low quartz (SiO₂), Be atom occupying a Si lattice site, total magnetic moment 1 μB for q = +1 and 0 μB for q = 0 by DD-r2SCAN (remark: the same atoms are lower as another defect; the spin is unsure; such values missed their lab check) -> vertical photoluminescence energy for electron capture at charge +1 6.49 eV, Franck-Condon photoionization energy for electron release from charge 0 9.86 eV, vertical photoluminescence energy for hole capture at charge 0 0.72 eV, E_abs for hole photoemission to the valence band from q = +1 (vertical) 4.09 eV
HfO2 in Pca21, Ti on Hf's site, net spin 2 μB at charge +2 and 1 μB at charge +1 by HSE06 (remark: the same atoms are lower as another defect; such energies were too low in their lab check) -> vertical photoluminescence energy for electron capture at charge +2 4.35 eV, E_abs for hole photoemission to the valence band from q = +2 (vertical) 1.73 eV
Si, Co substitutional, total magnetic moment 2 μB for q = -1 and 3 μB for q = -2 by r2SCAN (remark: one charge would lose its carrier to a band; such energies were too low in their lab check) -> vertical photoluminescence energy for hole capture at charge -2 0.76 eV
β-Si₃N₄, Mn atom occupying a Si lattice site, total magnetic moment 2 μB for q = +1 and 3 μB for q = 0 by HISS (remark: such values missed their lab check) -> vertical photoluminescence energy for electron capture at charge +1 5.02 eV, E_abs for hole photoemission to the valence band from q = +1 (vertical) 1.60 eV
InGaZnO4 in P2/m, Os on Ga's site, with its cations ordered, net spin 1 μB at charge +2 and 0 μB at charge +1 by DD-r2SCAN (remark: the spin is unsure; such values missed their lab check) -> vertical photoluminescence energy for electron capture at charge +2 0.60 eV, Franck-Condon photoionization energy for electron release from charge +1 2.55 eV, vertical photoluminescence energy for hole capture at charge +1 1.53 eV, E_abs for hole photoemission to the valence band from q = +2 (vertical) 3.48 eV
β-Ga₂O₃, C in an interstitial position, total magnetic moment 0 μB for q = +4 and 1 μB for q = +3 by HISS (remark: one charge is never the lowest (negative U); the host also self-traps holes; such values missed their lab check) -> vertical photoluminescence energy for hole capture at charge +3 0.94 eV
AlN, Ge atom occupying a N lattice site, total magnetic moment 1 μB for q = +4 and 2 μB for q = +3 by HISS (remark: one charge is never the lowest (negative U); an unsure charge correction; such values missed their lab check) -> vertical photoluminescence energy for electron capture at charge +4 3.39 eV, Franck-Condon photoionization energy for electron release from charge +3 6.55 eV, vertical photoluminescence energy for hole capture at charge +3 0.07 eV, E_abs for hole photoemission to the valence band from q = +4 (vertical) 3.23 eV
4H-SiC in #186, Ag in an interstitial position, μ_tot(q = 0) = 1 μB, μ_tot(q = -1) = 0 μB, q = -1 in a metastable atomic configuration by DD-r2SCAN (remark: one charge is never the lowest (negative U); such values missed their lab check) -> vertical photoluminescence energy for electron capture at charge 0 0.27 eV, Franck-Condon photoionization energy for electron release from charge -1 1.26 eV, vertical photoluminescence energy for hole capture at charge -1 2.25 eV, E_abs for hole photoemission to the valence band from q = 0 (vertical) 3.23 eV
baddeleyite (ZrO₂), Cr atom occupying a Zr lattice site, total magnetic moment 2 μB for q = 0 and 3 μB for q = -1 by HISS (remark: the host also self-traps holes; such values missed their lab check) -> vertical photoluminescence energy for hole capture at charge -1 0.47 eV, E_abs for hole photoemission to the valence band from q = 0 (vertical) 3.11 eV
GaN, Ag atom occupying a Ga lattice site, total magnetic moment 3 μB for q = +1 and 2 μB for q = 0 by DD-r2SCAN (remark: such values missed their lab check) -> vertical photoluminescence energy for electron capture at charge +1 2.38 eV, Franck-Condon photoionization energy for electron release from charge 0 3.13 eV, vertical photoluminescence energy for hole capture at charge 0 0.56 eV, E_abs for hole photoemission to the valence band from q = +1 (vertical) 1.31 eV
Ge, vanadium in an interstitial position, total magnetic moment 3 μB for q = +2 and 4 μB for q = +1 by DD-r2SCAN (remark: such values missed their lab check) -> vertical photoluminescence energy for electron capture at charge +2 0.40 eV, Franck-Condon photoionization energy for electron release from charge +1 0.43 eV, vertical photoluminescence energy for hole capture at charge +1 0.27 eV, E_abs for hole photoemission to the valence band from q = +2 (vertical) 0.30 eV